DFT results

ZnInGaO4 [R3m], Cr on In's site, ordered model, neutral, 3 unpaired electrons / r²SCAN / on-site IFC of Cr (softest axis) 16.1 eV/Å² / on-site force constant of Cr along the intermediate principal axis 20.2 eV/Å² / on-site force constant of Cr along the stiffest direction 20.2 eV/Å²